Calculated properties

monoclinic HfO₂, W(Hf)-Hᵢ pair by r²SCAN (remark: some electrons of W_Hf–H_i(-2) may be the host's own) → Eb (W(Hf)′ + Hᵢ′ → (W(Hf)-Hᵢ)′′, energy cost of separating the pair) 0.12 eV
perovskite CrSrO₃, (100) facet, CrO₂-terminated, with SrO beneath by r²SCAN → work function φ 5.2 eV
AgMn3Cl8 (C2/m) by r²SCAN+U+rVV10 → exfoliation energy per unit area 13.1 meV/Å^2, layer exfoliation energy (ΔE_exf) 52 meV per atom, monolayer DOS at EF 0.31 per eV per atom, work function of the layer 7.27 eV, net moment μ_net of the free-standing layer 5.89 μB per formula unit
half-Heusler BiNiZr, manganese dissolved at low concentration by r²SCAN (remark: it replaces Bi) → solution energy at the solubility limit -0.92 eV, relaxation volume ΔV_rel -7.3 Å³ per solute atom, impurity moment μ_imp 1.4 μ_B
InP, interstitial Ti (Tiᵢ) diffusion, q = +4 by RPA+ on r²SCAN's orbitals → migration energy barrier for 3D percolation 2.18 eV
devitrite (Ca₃Na₂Si₆O₁₆), Na(Ca) center, Wyckoff site 2i, x = 0.47, y = 0.62, z = 0.62 by r²SCAN with HSE06 band edges (remark: further charges may be stable) → acceptor ionization energy (0/1-) 1.81 eV, (0/1-) level's depth below the conduction band minimum 4.28 eV
MgSO4 (Cmcm), Cu on Mg's site by r²SCAN with HSE06 band edges → 0–0 transition energy for hole capture starting from charge state -1 3.95 eV, Franck-Condon shift dFC for capture of a hole by a center of charge -1 1.05 eV, average phonon energy ⟨ħω⟩ for hole trapping at a defect of charge -1 91 meV, lower bound to the Huang-Rhys S factor for hole capture at a centre in charge state -1 11.5, classical NMP hole-capture barrier (initial charge state -1) 2.01 eV, luminescence band maximum for radiative capture of a hole by the defect with charge -1 2.90 eV
GaLiRb₂F₆ (R-3m, no. 166), (11-20) facet, terminated by 2 F, with Rb₂LiGaF₂ beneath, from the bulk band edges by r²SCAN → conduction band minimum below the vacuum level 1.4 eV
Sr₅Si₃ (I4/mcm, no. 140), (112) facet, terminated by a half layer of Sr, with Sr beneath by r²SCAN → outward shift δz of outer Sr atoms with respect to mid-slab -0.33 Å
wolframite-type TaScO₄, (001) facet, O-terminated, with O and ScTa beneath by r²SCAN → outward shift δz of outer O atoms with respect to mid-slab -0.12 Å
CdHg₃S₄ (I-42m, no. 121), Cd(Hg) center, 4d (0, 0.5, 0.25), growth limit minimizing the defect's ΔHf by r²SCAN+rVV10 with HSE06 band edges → formation energy ΔEf with the Fermi level at the center of the bandgap -0.07 eV
CaTa2O6 (Pnma), neutral O vacancy, site 8d at 0.02 0.54 0.27, O-rich by r²SCAN → ΔEf 6.5 eV
argutite (GeO₂), N(O)-Hᵢ pair by HSE → metastable (2+/1+) level relative to the valence band maximum 0.14 eV, metastable (2+/1+) level's depth below the conduction band minimum 3.60 eV
Ir₃Si₅ (P2₁/c, no. 14), (011) facet, Si-terminated, with a half layer of Si, a half layer of Ir₄Si₂, Ir, a half layer of Si, Si, Si and IrSi beneath by r²SCAN → outward shift δz of outer Si atoms with respect to mid-slab -0.35 Å
NbDySr₂O₆ (P2₁/c, no. 14), Hᵢ center, at the defect's most favorable μ limit by r²SCAN with HSE06 band edges → formation energy (charge +1, Fermi level at VBM) -1.98 eV, formation energy (charge -1, Fermi level at VBM) 6.25 eV
AgCaSbTe₃ (P2₁/m, no. 11), Va(Sb) center by HSE (remark: further charges may be stable) → (1+/3-) level relative to the valence band maximum 0.15 eV, (1+/3-) level's depth below the conduction band minimum 1.07 eV
InMg₂LiSe₄ (Pmn2₁, no. 31), N(Se) center, site 2a: 0 0.83 0.12 by r²SCAN+rVV10 with HSE06 band edges → acceptor ionization energy (0/1-) 0.94 eV, (0/1-) level's depth below the conduction band minimum 2.17 eV
Mg2Cd2Te3Se (C2), interstitial H, in the growth that favours it most by r²SCAN+rVV10 with HSE06 band edges → formation energy ΔEf with the Fermi level at the center of the bandgap 1.84 eV
Pd₂Sc₇Se₂ (Imm2, no. 44), (011) facet, Sc-terminated, with Sc and Se beneath by r²SCAN → mean surface energy γ 0.95 J/m2, tensile surface stress averaged over both faces and all in-plane directions 1.2 N/m
Sc₃Te₄ (C2/m, no. 12), (20-1) facet, Te-terminated, with Sc beneath by r²SCAN+rVV10 → specific surface energy 0.4 J/m2
Sr3In2P4 (Pnnm), Sn on In's site by DD-RSH-CAM (remark: further charges may be stable) → (1+/0) level relative to the valence band maximum 1.42 eV, donor ionization energy (1+/0) 0.01 eV
Al2TeSe4 (I4/m), (101) surface, ending in Se over Al, Se and Te, from the bulk band edges by HSE → ionisation energy 6.2 eV
CrY₂O₆ (C2/c, no. 15), (20-1) facet, terminated by 2 O, with O beneath by r²SCAN → specific surface energy 0.7 J/m2
AlCuTeSe (Cc, no. 9), (110) facet, Cu-terminated, with Te beneath, from the bulk band edges by HSE → ionisation energy 5.5 eV
NiRhF6 (R-3) by r²SCAN+U → NN Rh–F separation 1.92 Å, NN Ni–F separation 1.99 Å
ZrHfO₄ (Pc, no. 7), Al(Hf)-W(Hf) pair, atomically ordered alloy by HSE (remark: the host may rearrange around Al_Hf(+1)) → Eb (Fermi level at the host's own trapped hole's level, energy cost of separating the pair) 0.31 eV
Zr3TiO8 (I-42m), (001) surface, ending in 2 O over ZrTi, from the bulk band edges by r²SCAN → conduction band minimum below the vacuum level 4.1 eV
Fe₁₇Y₂C₃ (R-3m, no. 166), (01-12) facet, Fe₃C-terminated, with 3 Fe beneath by r²SCAN → work function φ 4.1 eV
Ti₄NiS₈ (C2/m, no. 12), (100) facet, terminated by 2 S, with Ti beneath by r²SCAN → work function φ 5.2 eV
Ca3AsN (Pnma), Se on As's site, in the growth that favours it most by r²SCAN with HSE06 band edges (remark: further charges may be stable) → formation energy (charge +1, Fermi level at VBM) -0.91 eV, formation energy (charge 0, Fermi level at VBM) 0.78 eV
Al2SiO5 (Pnnm), Mn on Al's site, site 4e at 0 0 0.24 by r²SCAN with HSE06 band edges → full width at half maximum of the emission band at room temperature for hole capture at charge -1 0.84 eV
CsNH2SO3 (P21/c), (100) surface, ending in O over Cs by r²SCAN → outward shift δz of outer O atoms with respect to mid-slab 0.09 Å